a-InGaZnO4 obtained at a quenching rate of 3 K ps⁻¹, O atom (bonded to 1 In and 3 Zn at 1.97 to 2.17 Å), defect-free, melt-quenched sample 7 by LAK on r2SCAN geometries (remark: such values missed their lab check; a learned potential made the glass) -> nuclear quadrupole coupling constant C_Q of ¹⁷O -2.26 MHz